We ran HSE06 hybrid DFT on a vacancy of Si in HfSiO4 (I41/amd) (charge -2, spin 1, about C2 symmetry, nucleus: O with 1 Si at 1.62 Å and 2 Hf at 2.25 to 2.27 Å, 2.22 Å from the atom with the most spin, mean of 2 alike) (remark: this charge is never the stable one) and found that its smallest-magnitude principal value of the ¹⁷O hyperfine tensor is -32.5 MHz, its intermediate-magnitude principal value of the ¹⁷O hyperfine tensor is -32.7 MHz, its ¹⁷O A-tensor eigenvalue of largest magnitude is -53.2 MHz and its core contribution to the ¹⁷O Fermi contact term is 4.98 MHz. When an Al dangling bond (backed by three N) near the interface of Si3N4 on the polar faces of Al0.25Ga0.75N (0.7 Å into the Al0.25Ga0.75N from interface 1, the metal face, (0001), of Al0.25Ga0.75N against Si3N4, total charge 0, reaction: Al-H + H′2 → Al-H′ + HH′) is calculated with r²SCAN + transition-state theory with a kT/h prefactor (remark: one path at one site in one model; more than one step, with one saddle converged; not checked against measurements), the log10 k$_{f}$ (k$_{f}$ in s⁻¹, ZPE-corrected) at 125 °C is 1.5, the log10 k$_{f}$ (k$_{f}$ in s⁻¹, ZPE-corrected) at 400 °C is 6.4, the log10(k$_{reverse}$ [s⁻¹]) at 125 °C, incl. ZPE is 1.5 and the log10(k$_{reverse}$ [s⁻¹]) at 400 °C, incl. ZPE is 6.4. When a surface O atom (bonded to Ga and In, and to Ga of the adsorbate; 0.4 Å below the adsorbate-free surface's top heavy atom) beside the adsorbed product of the step O-GaMe2* + H2O → O-GaMe(OH)* + CH4 (earlier: GaMe3 binds at O-H and loses Me as CH4) on amorphous InGaZnO4 with 6.9 OH per nm² (coverage 0.86 per nm²) is calculated with r²SCAN+rVV10 (remark: one small patch, and a learned potential made the glass; the surface is metastable, as it has a lower form; the product may have lower forms), the r(O-Ga) is 1.96 angstrom, the r(O-In) is 2.08 angstrom and the length of the O-Ga bond to the adsorbed species is 1.87 angstrom. When a loss peak (mostly the N-H stretch of hydrogen-bonded NH2 bonded to two Si) in the infrared difference spectrum (after less before, reacting groups only, field normal to the surface, 20 cm-1 line width) of the step N-MoF5* + N2H4 → N-MoF4(NHNH2)* + HF (earlier: MoF6 binds at N-H and loses F as HF; one surface proton had also moved) on (0001) surface of β-Si$_{3}$N$_{4}$ bearing 6.0 NH$_{2}$ and 6.0 NH per square nanometer (1.5 nm² cell) is calculated with r²SCAN+rVV10 (remark: not checked against measurements; the product may have lower forms), the loss of infrared intensity per cell, expressed as that of a single line of equal height is 150 km/mol. When the reaction [C3H4F3S]* + MoO2Cl2 → Cl* + [C3H4F3S]MoO2Cl at a full inhibitor layer of CF3C2H4SH (bound by CF3C2H4SH + OH* → C3H4SF3* + H2O; 2.7 per nm²) on amorphous Al$_{2}$O$_{3}$ surface bearing 7.2 OH groups per nm² (1.11 nm² cell) is calculated with r²SCAN+rVV10 (remark: not checked against measurements; one patch of a glass that a learned potential made; the slab has a lower form), the reaction energy from the separated reactants to the separated products is 0.00 eV. We ran r2SCAN meta-GGA on the bound S–vacancy pair, with the vacancy on the Al site, in nickel monoaluminide (No. 221) (S next to 8 Ni and 6 Al, including the vacancy's formation, S taken from S2 gas, removed Al referred to the pure element) (remark: not checked against measurements) and found that its solution energy without ZPE correction is 2.16 eV and its ZPE-corrected solution energy is 2.15 eV. We ran CCSD(T)//ωB97X-D3(BJ) on the gas-phase ion-pair formation e⁻ + GaMe2(SMe) → GaMe2⁺ + SMe⁻ + e⁻ (remark: not checked against measurements) and found that its 0 K thermochemical limit for the reaction is 7.80 eV. When a bilayer of WSSe (Se-W-S from the bottom) on WSe2 midway between AbA BaB and AbA CbC stacking (sites lettered from the bottom, anions in capitals, strained to a common lattice) is calculated with RPA@PBEsol on r²SCAN+rVV10 geometries (remark: not checked against measurements; sensitive to the layer spacing, which this method didn't relax), the ΔE relative to AbA BaB stacking is 25.08 meV per unit cell. When an isolated system of one neutral niobium atom and one neutral gold atom (lowest electronic state found, classical scattering by the repulsive part of the potential, by centre-of-mass energy) is calculated with scalar-relativistic CCSD(T) (remark: not checked against measurements), the σ$_{MT}$(E = 100 eV) is 5.16 Å² and the σ$_{MT}$(E = 300 eV) is 3.41 Å². When a regular Si-Si bond site with fluorine added near the interface between SiO$_{2}$ and a (001)-oriented Si substrate (model 3) (1.6 Å into the Si from interface 1) is calculated with TASK (remark: one site in one model; the passivant doesn't stay bonded at the defect; the defect moves or rebonds away from this site; the same calculation in HSE06 missed its lab check), the E(0/-1) − E$_{V}$, with E$_{V}$ of Si is 0.86 eV. When a HN(CH$_{3}$)$_{2}$ surface species on tetragonal MoSi$_{2}$(110) with Mo and Si in the outermost layer is calculated with rev-vdW-DF2 (remark: this method missed its lab check on binding energies), the adsorption Gibbs free energy ΔG$_{ads}$(T, p) at T = 200 °C and p = 10 Pa, harmonic approximation is -0.05 eV, the adsorption Gibbs free energy ΔG$_{ads}$(T, p) at T = 300 °C and p = 10 Pa, harmonic approximation is 0.20 eV and the adsorption Gibbs free energy ΔG$_{ads}$(T, p) at T = 400 °C and p = 10 Pa, harmonic approximation is 0.46 eV. When the reaction O-H* + HfCp(NMe2)3 → O-Hf(C5H5)(NMe2)2* + HNMe2 (HfCp(NMe2)3 = (cyclopentadienyl)tris(dimethylamido)hafnium) at a full inhibitor layer of pivalic acid (bound by tBuCOOH + OH* → C5H9O2* + H2O; 3.3 per nm²) on amorphous HfO$_{2}$ surface bearing 6.7 OH groups per nm² (1.19 nm² cell, gas at 10 Pa) is calculated with transition-state theory on ωB97M-V//r²SCAN+rVV10 (remark: not checked against measurements; a surface atom is drawn up, over an unknown barrier; an unconfirmed saddle; one patch of a glass that a learned potential made; with estimated vibrations), the Arrhenius activation energy for reaction from the adsorbed state (250 °C) is 2.77 eV, the base-10 logarithm of the unimolecular rate constant from the adsorbed state in s⁻¹ at 250 °C is -18.6, the log10(k$_{rev}$/s⁻¹) at 250 °C is 6.0 and the log10 of the fraction of impinging molecules that react at 250 °C is -31.4.